DFT results

| Compound | Symmetry | Functional | n-type Fermi surface complexity factor Nv*K* from HSE06 | Minimum eigenvalue of the electron effective mass tensor at the HSE06 level [m0] | HSE06 electron effective mass along the heaviest direction [m0] | Smallest HSE06 direct gap between the first and second conduction bands near the band edge [eV] | Assured Nv*K* for electrons (HSE06) | Assured electron density-of-states effective mass (HSE06) [m0] |
|---|---|---|---|---|---|---|---|---|
| Ag₂CdGeTe₃Se | Cm, monoclinic | DFT-HSE06 | 0.8 | 0.10 | 0.11 | 1.62 | 0.8 | 0.09 |
| Si | - | DFT-HSE06 | 7.7 | 0.27 | 0.27 | 0.16 | 7.7 | 1.07 |
| Ca₃Ge₂P₄ | P2₁/c, monoclinic | DFT-HSE06 | 3.3 | 0.34 | 1.52 | 0.00 | 3.1 | 0.96 |
| Ba₂P₂Se₆ | P2₁/c, monoclinic | DFT-HSE06 | 3.6 | 0.97 | 1.23 | 0.02 | 3.6 | 2.49 |